{"formula": "ferroelectric Pca2_1 Hf0.5Zr0.5O2(001) film sandwiched between Ta-terminated TaC(111) electrodes under short-circuit conditions", "case": "8 cation planes thick, ordered alloy, rock-salt TaC strained to fit the film, abrupt single-domain model, polarization counted from cubic fluorite, polarized from bottom to top, with one O moved from the film's outermost layer into the electrode at the top interface, one per 79 Å², neutral cell", "xc": "spin-polarized r2SCAN+rVV10 on geometries relaxed without spin", "remark": "the same calculation in r2SCAN+rVV10 missed its lab check; an electrode reconstructed; the defect may be spread over several sites", "net energy of relocating that O atom into the electrode [eV]": 2.69}
{"formula": "dissociation of adsorbed MoOI2 into adsorbed MoI2 and O on Mo/Si-terminated tetragonal MoSi2(110)", "xc": "r2SCAN+rVV10//rev-vdW-DF2", "remark": "the same calculation in rev-vdW-DF2 missed its lab check", "activation energy (Ea) relative to the adsorbed reactant state [eV]": 1.08}
{"formula": "CHf", "sg": "Fm-3m", "case": "vacancy-mediated migration of silver, on Hf's site, paired with a vacancy of Hf, rich limits set by the pure elements or spontaneous vacancies, ignoring other compounds", "xc": "optB86b-vdW on r2SCAN geometries", "remark": "the same calculation in r2SCAN missed its lab check; an upper bound; a lower path may be missing; diffusion in real samples may be far faster", "Q with thermal equilibrium vacancies (Hf-rich limit) [eV]": 11.71, "Q with thermal equilibrium vacancies (C-rich limit) [eV]": 10.29}
{"formula": "In-Ga-Zn oxide (amorphous, 3:2:1 metal atomic ratio)", "case": "O atom (bonded to 3 In and 1 Zn; 3.00 Å from the defect) at an O vacancy holding one H (charge -1; as H on metal; the missing O was bonded to 2 In, 1 Ga and 1 Zn; nearest metals Ga at 1.6 Å, In at 2.1 Å, In at 2.2 Å, Zn at 2.9 Å and Zn at 3.0 Å)", "xc": "DFT (r2SCAN)", "remark": "not checked against measurements; a learned potential made the glass; it may ionize in a larger cell; metals trap two of the electrons, and in HSE06 such forms are almost never as stable as charge +1; without the cell's charged background, about 0.2 eV higher per unit of positive charge; with the core hole its sign may differ", "ΔEB(O 1s, initial state) with respect to the pristine-film O average [eV]": -0.15, "O 1s BE shift (initial state only, same atom, defective minus pristine) [eV]": -0.25}
{"formula": "aqueous Ti(OH)3-OTi(OH)3 + NH3 reaction (Ti–O cleavage, TiO2 cluster model)", "case": "3 further explicit waters, etchant at 1 mol/L, a path on which the metal first binds the new group", "xc": "PBE0-D3(BJ)/SMD//B3LYP-D4", "remark": "this method missed its lab check; the change with temperature is unreliable; B3LYP-D4 and ωB97M-V disagree, so the saddle may be misplaced; the metal has fewer neighbors than in many solids, so may react far more easily than its film; the metal may hold too few waters; ωB97M-V's barriers on metals are below measured ones; forms with a further bridge, which can be much lower, were left out", "log10 of the pseudo-first-order Eyring rate constant per bond in s⁻¹ at 80 °C and 1 mol/L etchant": 2.3}
{"formula": "monoclinic HfO2(001) sandwiched between Ti3AlC(001) electrodes", "case": "O atom (bonded to 3 Hf at 2.01 to 2.12 Å; 2.9 Å from the defect's centre; 3.4 Å into the monoclinic HfO2(001) from the electrode's outer plane) at N on O's site (1.7 Å into the monoclinic HfO2(001) from the electrode's outer plane) in a stack", "xc": "LAK ΔSCF on r2SCAN geometries", "remark": "atoms' shifts narrowly missed their lab check; one small model of the interface; atoms move off their sites; the stack's own moments are left out", "O 1s binding energy shift with respect to the same atom without the defect [eV]": -0.14}
{"formula": "decomposition of surface-bound Ir acetylacetonate, Ir(acac)* → Ir(CH3C(O)CHC(CH2)O)* + H*, on Ir(100)", "case": "acac: acetylacetonate", "xc": "rev-vdW-DF2", "stretched C-H bond length in the TS geometry (bond breaking) [Å]": 1.44, "magnitude of the imaginary vibrational wavenumber at the saddle point, slab kept rigid [cm^-1]": 878, "Bader charge on the adsorbate in the transition state (net) [e]": -0.45, "ZPE correction to the forward barrier [eV]": -0.15}
{"formula": "2H-AlN", "case": "interstitial hydrogen paired with magnesium incorporated on the aluminum sublattice (H_{i}–Mg_{Al}), net spin 0 μB at charge 0 and 1 μB at charge -1, in a metastable form at charge -1", "xc": "hybrid DFT (HSE06)", "remark": "one charge is never the lowest (negative U); one vibration describes it poorly; such barriers missed their lab check, and real ones can be far lower", "classical activation energy for hole capture at charge -1, from the CC diagram [eV]": 0.49}
{"formula": "F on O's site in amorphous InGaZnO4 (cooled at 270 K/ps)", "case": "at an O site originally bonded to Zn at 1.87 Å, Zn at 1.98 Å, In at 2.08 Å, In at 2.22 Å, Fermi level at the conduction band minimum, against ½F2 and ½O2", "xc": "DFT (r2SCAN)", "remark": "a learned potential made the glass; not checked against measurements; one site in one model", "E_form, charge state +1 [eV]": -1.41}
{"formula": "aqueous cleavage of the Si-O bond of SiF-O at a bridgehead of the cage Si(OSiH2O)3SiH (a cluster model of SiO2) by H3PO4", "case": "3 further explicit waters, etchant at 1 mol/L, associative path", "xc": "r2SCAN-D4/SMD//B3LYP-D4", "remark": "this method missed its lab check", "largest free energy barrier at 25 °C measured from the reactants or any preceding minimum [kJ mol⁻¹]": 57.8, "log10 of the pseudo-first-order Eyring rate constant per bond in s⁻¹ at 25 °C and 1 mol/L etchant": 2.7}
{"formula": "hydrogen loss from adsorbed CH3CH(CH3)OH (CH3CH(CH3)OH* → CH3C(CH3)OH* + H*) on the Ru(0001) slab carrying 1.9 preadsorbed C5H4Me groups per nm²", "case": "1.59 nm² cell", "xc": "harmonic transition-state theory on optB88-vdW//rev-vdW-DF2", "remark": "the same calculation in rev-vdW-DF2 missed its lab check on clean surfaces' barriers; may be too fast, as any rise to the separated fragments isn't counted", "base-10 logarithm of the forward reaction rate constant in s⁻¹ at 200 °C": 3.0, "base-10 logarithm of the forward reaction rate constant in s⁻¹ at 300 °C": 4.7, "base-10 logarithm of the forward reaction rate constant in s⁻¹ at 400 °C": 5.8}
{"formula": "Si(111), with one Cl on each top Si atom", "case": "etch step (*Si)2SiCl2 → the surface without it + SiCl2(g) (SiCl2 leaving; once the site has reacted with 1 Cl2), 1.15 nm² cell", "xc": "HSE06-D3(BJ)//r2SCAN+rVV10", "remark": "r2SCAN+rVV10 missed its lab check on barriers; a structure isn't fully relaxed; an adsorbed atom starts beneath the surface; includes the strain of a crowded layer; its electronic state is in doubt", "energy barrier [eV]": 1.24}
{"formula": "BN", "sg": "F-43m", "case": "interstitial aluminum (Al_{i}), charge +1", "xc": "DFT (PBEsol)", "remark": "from a small supercell, whose images affect the defect strongly", "on-site force constant of Al along the softest direction [eV/Å²]": 32.0, "intermediate principal value of the onsite force-constant tensor Φii of the aluminum atom [eV/Å²]": 35.0, "on-site spring constant k_max of aluminum in the direction of greatest stiffness [eV/Å²]": 37.3}
{"formula": "monoclinic HfO2", "case": "titanium incorporated on the hafnium sublattice paired with silicon incorporated on the hafnium sublattice (Ti_{Hf}–Si_{Hf}), charge -1, spin 1/2, about C1 symmetry, nucleus: O with 1 Ti at 2.12 Å and 3 Hf at 2.13 to 2.21 Å, 2.12 Å from the atom with the most spin", "xc": "r2SCAN on HSE06 geometries", "remark": "in a test radical the isotropic part was over 25% off the all-electron value", "isotropic part of the ¹⁷O hyperfine tensor [MHz]": 0.99, "A_dip(¹⁷O) (A∥ = A_iso + 2A_dip) [MHz]": -2.63}
{"formula": "Ta54N36O10 with an amorphous structure", "case": "melt-quenched", "xc": "DFT (PBEsol)", "remark": "a learned potential made the glass", "gravimetric density [g/cm^3]": 13.3}
{"formula": "clean GaN(10-10) surface", "case": "etch step PF3(g) → F (on 1 Ga) + PF2 (on 1 Ga and 1 N), with the surface's Ga-N formed, and Ga-N parted (PF3 breaking its P-F bond), 0.99 nm² cell", "xc": "rev-vdW-DF2//r2SCAN+rVV10", "remark": "not checked against measurements; the adsorbed state is a chemically bound adduct; the path starts from an adduct", "reactant adsorption energy (negative if bound) [eV]": -0.49}
{"formula": "TiTaN2", "sg": "I41/amd", "case": "O trapped at a vacancy of N, O next to 3 Ta and 3 Ti and 2 N", "xc": "RPBE on rescaled r2SCAN geometries", "remark": "not checked against measurements; the real crystal is probably full of vacancies, unlike this ideal one", "vacancy trapping energy of interstitial oxygen neglecting zero-point energy (positive when trapping is favorable) [eV]": 4.28, "zero-point-corrected vacancy binding energy E_bind of interstitial O (ZPE from r2SCAN, positive when binding is favorable) [eV]": 4.34}
{"formula": "Al2Pt", "sg": "Fm-3m", "case": "hafnium incorporated on the platinum sublattice (Hf_{Pt})", "xc": "PBEsol on r2SCAN geometries", "remark": "not checked against measurements", "Hf impurity formation energy, referenced to bulk Hf and bulk Pt [eV]": 4.62}
{"formula": "4H-CSi", "case": "boron incorporated on the silicon sublattice paired with aluminum incorporated on the silicon sublattice (B_{Si}–Al_{Si}), 4H polytype, charge -1, spin 1/2, on the hexagonal site of Si and the quasi-cubic site of Si, about Cs symmetry, nucleus: Al with 4 C at 1.97 to 2.02 Å, part of the defect, 3.13 Å from the atom with the most spin", "xc": "DD-PBE0 on HSE06 geometries", "²⁷Al nuclear quadrupole coupling constant (NQCC) [MHz]": -3.30, "local spin population from Voronoi analysis [electrons]": 0.007}
{"formula": "the reaction TiO(CH3CH(CH3)O)* → Ti(CH3CH(CH3)O)* + O* on N/Ti-terminated TiN(100)", "xc": "harmonic transition-state theory on RPBE//rev-vdW-DF2", "base-10 logarithm of the forward reaction rate constant in s⁻¹ at 200 °C": -12.2, "base-10 logarithm of the forward reaction rate constant in s⁻¹ at 300 °C": -7.8, "base-10 logarithm of the forward reaction rate constant in s⁻¹ at 400 °C": -4.6, "log10 of the site-normalized backward rate constant in s⁻¹ at unit coverages, 300 °C": 10.6}
{"formula": "HfF4 (100)", "case": "ligand transfer F* + Zn(C2H5)2 → C2H5* + ZnF(C2H5), which hands C2H5 to a top Hf atom (originally bonded to 6 F), 1.52 nm² cell", "xc": "transition-state theory on ωB97M-V//r2SCAN+rVV10", "remark": "r2SCAN+rVV10 missed its lab check on barriers; a higher saddle may lie on the way; the barrier may be largely the molecule's release from another site; the products lie above the transition state", "log10 of the rate coefficient in s⁻¹ for crossing the activation barrier from the adsorbed state, 150 °C": 10.8, "log10 of the rate coefficient in s⁻¹ for crossing the activation barrier from the adsorbed state, 250 °C": 11.0, "log10 of the rate coefficient in s⁻¹ for crossing the activation barrier from the adsorbed state, 350 °C": 11.2}
{"formula": "[Zr(C5H8NO4)(OH)3(H2O)](aq)", "case": "distorted octahedral, singlet, ligand bound by 2 carboxyl O, protonated at amine N; ligand, in any protonation state: L-glutamate", "xc": "ωB97M-V/SMD//B3LYP-D4 with no outer waters", "smallest Zr–O_carboxyl WBI": 0.41, "WBI_max for Zr–O(carboxyl)": 0.45, "minimum zirconium–hydroxide Wiberg bond index": 0.71, "highest WBI among the Zr–OH bonds": 0.89, "Wiberg index of the zirconium–water bond": 0.30}
{"formula": "the reaction Si(CH3)(N(C(CH3)(NCH3))(CH3))* → SiN(C(CH3)(NCH3))(CH3)* + CH3* on Ni(111)", "xc": "r2SCAN+rVV10//rev-vdW-DF2", "remark": "not checked against measurements", "ΔrE for separately adsorbed species [eV]": 0.46}
{"formula": "InN(10-10) clean surface", "case": "reaction AlCl3(g) → AlCl2* + Cl* (dissociative adsorption; AlCl2 goes to the N atom and Cl to the In atom) at two bonded surface atoms (bare In and bare N), 1.61 nm² cell", "xc": "r2SCAN+rVV10", "zero-point energy correction to the adsorption energy before reaction [eV]": 0.04, "zero-point energy correction to the reaction energy from the separated reactants to the product [eV]": 0.03}